Computed values

| compound | case | functional | remark | result |
|---|---|---|---|---|
| a single Cu adatom on Co(0001) with Ti in a quarter of its top layer | - | RPBE | not checked against measurements; the added element's arrangement is assumed | hopping diffusion barrier in the easiest direction 0.445 eV |
| bare (111) facet of bixbyite-structured In₂O₃ | ligand transfer O* + Hacac → O-H* + acac*, which hands acac to a top In atom (originally bonded to 5 O), in-plane supercell area: 1.78 nm2 | r²SCAN+rVV10 | not checked against measurements | activation barrier (from the adsorbed state) 0.26 eV; transition-state energy (relative to the separated reactants) -1.25 eV; reverse barrier 0.65 eV; overall barrier (largest rise from any state to a later one) 0.26 eV |
| W_Sc in ScSi(010) (Sc termination, depth 2.6 Å) | axes c < a < b | rev-vdW-DF2 | run without spin, though it may be magnetic | height of W above the clean surface's top atoms -2.54 Å; displacement of W from the lattice site 0.09 Å; distance from W to the nearest Si 2.67 Å; distance from W to the nearest Sc 3.07 Å; Bader charge of W 0.09 e; largest displacement of a host atom 0.14 Å |
| HfSiO₄ in the amorphous state | reaction Hf-O + H2 → Hf-H + H-O of one molecule with one Hf-O bond, for a single typical 2.07 Å bond, target Hf 6-fold coordinated by O, leaving O attached to 1 Si and 2 Hf at 100° and 141° to the bond | r²SCAN on r²SCAN+rVV10 geometries | the same calculation in r2SCAN+rVV10 missed its lab check on reaction energies; a learned potential made the glass; other bonds change too; the search is unsure in glasses with a metal; the attacked bond doesn't fully break | reaction energy (from the free gas and the empty glass, negative if favourable) 1.52 eV |
| Si-terminated fluorite NiSi2(111) under a thin melt-quenched Ru layer | overlayer of 30 atoms/nm², averaged over 2 samples, substrate cut with its top layer 0.78 Å above the next (Ni) layer, surface cell area 151 Å² | r²SCAN + Boltzmann transport | this method missed its lab check on pure metals; a learned potential made the layer; so thin a layer can crystallize, which makes the result depend on the cell | diffuseness 1 - p of electron scattering (share of drift momentum lost, 0 if specular) 0.727; added resistivity times thickness per surface of a thick film 22.04 μΩ cm nm |
| bare RuAl (110) substrate | surface Al atom (bonded to 6 Ru and 4 Al, and to I of the adsorbate; level with the adsorbate-free surface's top heavy atom) beside reacted SiH2I2 (split into SiH (on Ru), H (on Ru), I (on Ru) and I (on Al and Ru)), adsorbed at an areal density of 1.00/nm² | RPBE ΔSCF on r²SCAN+rVV10 geometries | its lab check passed, but had no case like this; other products may be lower | core-level Al 2p3/2 binding-energy shift (relative to the substrate's own line) 0.71 eV |
| the gas-phase dissociation SeHMe → SeH + CH3 | - | r²SCAN-D4//ωB97X-D3(BJ) | not checked against measurements | bond dissociation energy at 0 K 2.48 eV |
| aqueous [VO(OH)(H2O)4]⁺ | distorted octahedral, doublet | ωB97M-V/SMD//B3LYP-D4 with no outer waters | - | intrinsic atomic orbital charge on V 1.43 e; mean intrinsic atomic orbital charge per water ligand 0.16 e; intrinsic atomic orbital charge on the hydroxide ligand -0.52 e; intrinsic atomic orbital charge on the oxo ligand -0.56 e; intrinsic atomic orbital charge on the most positive H 0.444 e; spin population on V 1.12 |